{"compound": "tetragonal Bi1 Co2 Sc5", "space_group": "No. 123", "method": "r2SCAN+rVV10", "shear modulus [GPa]": 47, "Young's modulus [GPa]": 117}
{"compound": "Ge (100)/PbTe (100) heterojunction", "method": "r2SCAN+rVV10 with HSE06 band edges", "valence offset (film less substrate) [eV]": 0.802, "conduction offset (film less substrate) [eV]": 1.09, "measured": "the interface of Ge with PbTe: valence band offset = 0.35 eV (Ge's edge is the higher, (100) face, amorphous Ge on PbTe(100), photoemission)"}
{"compound": "In0.375Ga0.625As0.8125Sb0.1875/Al0.625Ga0.375As0.5Sb0.5 heterojunction, coherently strained to (001)-oriented InP", "method": "HSE06+SOC", "electron barrier from the first layer into the second [eV]": 0.950, "hole barrier from the first layer into the second [eV]": 0.103, "calculated first layer's gap [eV]": 0.505, "calculated second layer's gap [eV]": 1.56}
{"compound": "MoSSe monolayer (Se side down)/NbS2", "method": "r2SCAN+rVV10 with HSE06 band edges", "remark": "this method failed a lab check: a barrier's change between two contacts, against spectra", "electron barrier [eV]": 1.80, "hole barrier [eV]": 0.143}
{"compound": "monoclinic Al5 Mg6 Na5 S20 Zn4", "space_group": "No. 8", "method": "DFT-r2SCAN", "volume [Å³ per atom]": 20}
{"compound": "In0.5Al0.1875Ga0.3125As/In0.125Ga0.875As0.125Sb0.875 on InP(001)", "method": "HSE06+SOC", "electron barrier from the first layer into the second [eV]": 0.500, "hole barrier from the first layer into the second [eV]": -0.913, "calculated first layer's gap [eV]": 0.931, "calculated second layer's gap [eV]": 0.517}
{"compound": "InAs (100) covered by Ba2Nb5O9 (001), lattice match 2", "method": "r2SCAN+rVV10", "shortest distance across [Å]": 2.19, "interface dipole [eV]": -0.349}
{"compound": "Y6WO12 (01-12) covered by SnO2 (100)", "method": "r2SCAN+rVV10", "work of separation [J/m²]": 1.26, "shortest distance across [Å]": 2.00, "interface dipole [eV]": 0.771}
{"compound": "hexagonal C3 W7", "space_group": "No. 173", "method": "DFT-r2SCAN", "shear modulus [GPa]": 179, "Young's modulus [GPa]": 458}
{"compound": "La2O2S (0001) covered by ZnSe (111)B, lattice match 3", "method": "r2SCAN+rVV10", "work of separation [J/m²]": 1.00, "shortest distance across [Å]": 1.86, "interface dipole [eV]": 0.593}
{"compound": "AlGaN2 (010) [wurtzite (10-10)] contacted by LuS (100), lattice match 4", "method": "r2SCAN+rVV10 with HSE06 band edges", "remark": "this method failed a lab check: a barrier's change between two metals on one substrate", "electron barrier [eV]": 1.55, "hole barrier [eV]": 2.84}
{"compound": "Fm-3m RbCl(100) on Cmcm InI(010), fit 2", "method": "r2SCAN+rVV10", "work of separation [J/m²]": 0.200, "shortest distance across [Å]": 3.37, "interface dipole [eV]": -0.447}